{"formula": "(010)-oriented AlInB₂Sb₄ surface", "sg": "No. 8", "case": "8.1 Å slab", "xc": "PBE+D3(BJ)", "remark": "doubtful: it includes the strain energy of another functional's geometry", "E_surf [J/m²]": 0.50}